Calculated properties

Within HSE, Cs2MgGe4 in Pccn is found to have a theoretical VBM–CBM gap of 1.53 eV.
HfZr₂N₄ in Cmc2₁, No. 36 was studied in r²SCAN, where its net magnetic moment μ equals 0.00 μB per atom.
Within r²SCAN, the (001) surface of Mg₂Ni₂H in Cmce, No. 64 (non-spin-polarized) is found to have a workfunction of 3.98 eV.
Within r²SCAN+rVV10, Mn₃AlAs₃ in Cm, No. 8 is found to have a volumetric mass density of 5.32 g/cm3, an E_hull (compound itself excluded from the hull) of 38 meV atom⁻¹, an atomisation energy per atom of 3.76 eV per atom and a Fermi-level density of states of 0.22 per eV per atom.
Within r²SCAN+rVV10, Bi₂SbSe₅ in P2/m, No. 10 is found to have a volumetric mass density of 6.72 g/cm3, an E_hull (compound itself excluded from the hull) of 19 meV atom⁻¹, an atomisation energy per atom of 3.02 eV per atom and a Fermi-level density of states of 0.03 per eV per atom.
Within r²SCAN+U, BiWO₄ in C2/m, No. 12 is found to have a maximum local magnetic moment of 0.41 Bohr magnetons, a saturation magnetization of 0.00 T, an abs((N_↑ − N_↓)/(N_↑ + N_↓)) at EF of 0.00 % and a FM stabilisation energy against the most favourable competing order of -59 meV per magnetic atom.
Within HSE, Na₂VI₄ in I4₁/amd, No. 141 is found to have a HSE06 mean altermagnetic band splitting of 0.030 eV.
Fe₅Ga₂O₁₀ in C2, No. 5 was studied in r²SCAN+U, where its volumetric mass density equals 5.25 g/cm3.
GaVO₃ in P1̄, No. 2 was studied in r²SCAN+U, where its volumetric mass density equals 5.15 g/cm3.
ordered Zr₀.₅Ti₀.₅Mn₂ in P6₃mc, No. 186 was studied in r²SCAN, where its volumetric mass density equals 6.41 g/cm3, its E_hull (compound itself excluded from the hull) equals 4 meV atom⁻¹, its atomisation energy per atom equals 4.03 eV per atom and its Fermi-level density of states equals 0.56 per eV per atom.
Cs₂NiAs₂ in P2₁/c, No. 14 was studied in HSE, where its theoretical VBM–CBM gap equals 0.00 eV.
The (221) surface of Heusler Rh₂MnGe was studied in r²SCAN, where its surface energy σ equals 1.78 J m⁻².